Computed values

- Zn_Al defect near the interface between amorphous Al2O3 and the amorphous InGaZn4O7 beneath it, layer: amorphous Al2O3, distance from interface 2: 5.1 Å, bonded atoms: 5 O: HSE06 (remark: one site in one model; a metastable level; includes a wider rearrangement of the stack; involves a charge at which the stack's own anions bond to each other; not converged with the cell's size; this method missed its lab check) +1/0 CTL referenced to the VBM of amorphous InGaZn4O7 2.21 eV, EC − Et (+1/0, a-InGaZn4O7) 0.26 eV, +1/0 CTL referenced to the VBM of amorphous Al2O3 2.03 eV, EC − Et (+1/0, a-Al2O3) 3.41 eV